Simulation summary

CV2 in P-3m1, -2.4% axial strain in the [11-20] direction by r²SCAN -> lattice constant a 2.878 angstrom, lattice parameter c 4.519 angstrom, ρ 5.935 g/cm^3, avg. NN distance rNN 2.001 angstrom, shortest V–X distance (X in the first shell) 2.001 angstrom, longest V bond length in the first coordination shell 2.030 angstrom; vs observed: unstrained CV2 (Mo2C type, P-3m1): a = 2.9, c = 4.587 Å, density = 5.75 g/cm³ (x-ray)
A15 niobium stannide in Pm-3n, +1.6% axial strain in the [001] direction by r²SCAN+D3(BJ)-ATM -> electronic DOS in a window of about ±0.2 eV centered on the Fermi energy 1.202 states/eV per atom, E(ε) − E(0) 0.089 meV per atom, σ_uniaxial (tensile > 0) 1.450 GPa